Simulation summary

r2SCAN+SOC run on Ta4AgAu (space group P1) (remark: doubtful: it includes the strain energy of another functional's geometry) finished: Ta2Au–Ta2Ag mixing energy (C2/m endmembers as reference) = -2.001 meV/atom